When Ta5Sb4 (space group I4/m) is calculated with r2SCAN, the calculated band gap is 0.00 eV.
When Ca₄NaB₃N₆ (space group Im3̄m) is calculated with DD-RSH-CAM, the calculated band gap is 4.06 eV.
We ran HSE06 on chalcopyrite ZnGeAs2 (space group I-42d) and found that its calculated band gap is 1.04 eV. Experimentally, it has a band gap of 1.15 eV (chalcopyrite, at Γ).
We ran HSE06 on Zn₂CdMgS₄ (space group I4̄2m) and found that its calculated band gap is 3.21 eV.